{"compound": "monoclinic (P21/c) ZrO2 with Ti on 6.25% of the cation sites", "system": "stress-free, one quasi-random Zr30Ti2O64 cell", "method": "r2SCAN+rVV10", "remark": "not checked against measurements", "tr(ε_∞)/3": 5.00}
{"compound": "ZrO2 in the tetragonal P42/nmc phase with 6.25% cerium substitution on the cation sublattice", "system": "lattice-matched to the polar phase's (111) plane under -3% biaxial strain, own minimum-energy orientation, cation disorder from a single Zr30Ce2O64 SQS", "method": "r2SCAN meta-GGA", "remark": "not checked against measurements; the tetragonal cell is distorted, and is tetragonal only on average", "tr(ε_∞)/3": 4.99}
{"compound": "Y,Ga-codoped polar orthorhombic (Pca2_1) Hf0.5Zr0.5O2 with Y on 3.12% and Ga on 3.12% of the cation sites and compensating vacancies on 1.56% of the O sites", "system": "stress-free, Hf15Zr15YGaO63 SQS supercell, one configuration", "method": "HSE06 hybrid DFT", "remark": "not checked against measurements", "tr(ε_∞)/3": 4.49}
{"compound": "m-phase HfO2 (P21/c) containing gallium at 12.5% and niobium at 12.5% of all cations", "system": "stress-free, Hf24Ga4Nb4O64 SQS supercell, one configuration", "method": "DFT-LDA", "remark": "not checked against measurements", "tr(ε_∞)/3": 5.22}
{"compound": "monoclinic ZrO2 of space group P21/c doped with La (6.25% of cation sites) and Ge (3.12% of cation sites), compensated by vacancies on 1.56% of O sites", "system": "stress-free, Zr29La2GeO63 SQS supercell, one configuration", "method": "r2SCAN meta-GGA", "remark": "not checked against measurements", "tr(ε_∞)/3": 4.75}
{"compound": "t-phase Hf0.5Zr0.5O2 (P42/nmc) with 3.12% Mg (cation-site basis) and 1.56% compensating O vacancies (O-site basis)", "system": "lattice-matched to the polar phase's (001) plane under +1% biaxial strain, own minimum-energy orientation, cation disorder from a single Zr16Hf15MgO63 SQS", "method": "r2SCAN meta-GGA", "remark": "not checked against measurements; the tetragonal cell is distorted, and is tetragonal only on average", "tr(ε_∞)/3": 4.79}
{"compound": "tetragonal (P42/nmc) Hf0.5Zr0.5O2 with Ce on 9.38% of the cation sites", "system": "stress-free, one quasi-random Zr15Hf14Ce3O64 cell", "method": "r2SCAN+rVV10", "remark": "not checked against measurements", "tr(ε_∞)/3": 5.16}
{"compound": "tetragonal (P42/nmc) Hf0.5Zr0.5O2 with uncompensated vacancies on 3.12% of the O sites", "system": "clamped to the polar phase's (001) plane at 0% biaxial strain, in its own lowest orientation, one quasi-random Hf16Zr16O62 cell", "method": "DFT-LDA", "remark": "not checked against measurements", "tr(ε_∞)/3": 5.91}
{"compound": "lead-doped Hf0.5Zr0.5O2 in the polar Pca2_1 phase, Pb on 6.25% of cation sites with compensating V_O on 3.12% of O sites", "system": "stress-free, Hf15Zr15Pb2O62 SQS supercell, one configuration", "method": "HSE06 hybrid DFT", "remark": "not checked against measurements", "tr(ε_∞)/3": 4.65}
{"compound": "P21/c monoclinic phase of Hf0.5Zr0.5O2 with Sr dopants at 6.25% of cation sites and charge-neutralizing O vacancies at 3.12% of sites", "system": "stress-free, Hf15Zr15Sr2O62 SQS supercell, one configuration", "method": "r2SCAN+rVV10", "remark": "not checked against measurements", "tr(ε_∞)/3": 4.63}
{"compound": "monoclinic (P21/c) Hf0.5Zr0.5O2 with Sc on 3.12% of the cation sites and P on 3.12% of the cation sites", "system": "stress-free, one quasi-random Hf15Zr15ScPO64 cell", "method": "r2SCAN+rVV10", "remark": "not checked against measurements", "tr(ε_∞)/3": 4.65}
{"compound": "monoclinic HfO2 of space group P21/c doped with La (3.12% of cation sites) and Sc (3.12% of cation sites), compensated by vacancies on 1.56% of O sites", "system": "stress-free, Hf30LaScO63 SQS supercell, one configuration", "method": "r2SCAN+rVV10", "remark": "not checked against measurements", "tr(ε_∞)/3": 4.57}
{"compound": "Hf0.5Zr0.5O2 in the tetragonal P42/nmc phase with 3.12% gallium and 3.12% tantalum substitution on the cation sublattice", "system": "stress-free, Hf15Zr15GaTaO64 SQS supercell, one configuration", "method": "r2SCAN+rVV10", "remark": "not checked against measurements", "tr(ε_∞)/3": 4.92}
{"compound": "P42/nmc-phase Hf0.5Zr0.5O2 (tetragonal)", "system": "lattice-matched to the polar phase's (111) plane under 0% biaxial strain, own minimum-energy orientation, cation disorder from a single Hf16Zr16O64 SQS", "method": "DFT-LDA", "remark": "not checked against measurements", "tr(ε_∞)/3": 5.40}
{"compound": "polar orthorhombic (space group No. 29) HfO2 with Zr on 50% of cation sites, the dopants arranged to fill adjacent cation planes normal to c in turn", "system": "fully relaxed Hf16Zr16O64 supercell", "method": "r2SCAN meta-GGA", "remark": "not checked against measurements", "tr(ε_∞)/3": 4.88}
{"compound": "tetragonal ZrO2 (P42/nmc) whose cation sites are 6.25% Y and 3.12% Ge and whose O sites are 1.56% vacant for charge compensation", "system": "stress-free, Zr29Y2GeO63 SQS supercell, one configuration", "method": "r2SCAN meta-GGA", "remark": "not checked against measurements", "tr(ε_∞)/3": 4.97}